Calculated properties

model of the native oxide film on cobalt, wurtzite CoO(0001) with bridging OH at a surface density of 5.7 nm⁻², HfCl4 adsorbed on a full inhibitor layer of butanethiol (bound by BuSH + OH* → C4H9S* + H2O; 5.7 per nm²), less one molecule per cell,, 1.40 nm² supercell; r²SCAN+rVV10; shortest distance from the molecule's Cl to the surface's Co 2.38 Å; shortest distance from the molecule's Hf to the surface's O 2.02 Å; height of the precursor's Hf above the undisturbed layer's top heavy atom -3.3 Å; net Bader charge of the adsorbed molecule -0.10 e
clean (0001) surface of cobalt, MoCl5 adsorbed on a full inhibitor layer of bis(dimethylamino)dimethylsilane (bound by SiMe2(NMe2)2 → SiC6H17N2* + ½ H2; 0.7 per nm²), 1.47 nm² supercell; r²SCAN+rVV10 (remark: the inhibitors move aside, over an unknown barrier); shortest distance from the molecule's Cl to the surface's Co 2.35 Å; shortest distance from the molecule's Mo to the surface's Co 2.43 Å; height of the precursor's Mo above the undisturbed layer's top heavy atom -2.5 Å; net Bader charge of the adsorbed molecule -1.61 e